DFT results

GGA-PBEsol gives KAgF6 (R-3m) a lowest zone-centre optic mode frequency (negative when imaginary) of -46.97 cm-1, a one-third of the trace of the high-frequency dielectric tensor of 2.925 and a n_avg (long-wavelength limit, mean over directions) of 1.710.

PET-MAD-S 1.6 (machine-learned potential) predicts that ZrPd₂Au (I4/mmm, no. 139) has a lowest zone-centre optic mode frequency (negative when imaginary) of 111.0 cm-1.

GGA-PBEsol gives Fe3Co4Ge2 (P-3m1) a lowest zone-centre optic mode frequency (negative when imaginary) of 121.3 cm-1.

SevenNet-0 (machine-learned potential) predicts that HfMnAu₄ (P4/mmm, no. 123) has a lowest zone-centre optic mode frequency (negative when imaginary) of 48.32 cm-1.

GGA-PBEsol predicts that La₂FeCoCGe₂ (Cm, no. 8) has a lowest zone-centre optic mode frequency (negative when imaginary) of 95.63 cm-1.

GGA-PBEsol gives La₃Zn₂Ga (Cmmm, no. 65) a lowest zone-centre optic mode frequency (negative when imaginary) of 20.52 cm-1.

rVV10 gives Ga₆Te₃SeS₂ (Cm, no. 8) a lowest zone-centre optic mode frequency (negative when imaginary) of 43.45 cm-1.

GGA-PBEsol predicts that CaZnGe (P-6m2) has a lowest zone-centre optic mode frequency (negative when imaginary) of 60.95 cm-1.

GGA-PBEsol predicts that Cd5SeTe4 (I-4m2) has a lowest zone-centre optic mode frequency (negative when imaginary) of 32.25 cm-1.

GGA-PBEsol gives CoGa₂Al₆ (Immm, no. 71) a lowest zone-centre optic mode frequency (negative when imaginary) of 84.90 cm-1.

PET-MAD-S 1.6 (machine-learned potential) gives Ga2Al3As3Sb2 (I-4m2) a lowest zone-centre optic mode frequency (negative when imaginary) of 55.03 cm-1.

PET-OMat-S (machine-learned potential) predicts that ZrTiNb₂N₄ (P3m1, no. 156) has a lowest zone-centre optic mode frequency (negative when imaginary) of 102.2 cm-1.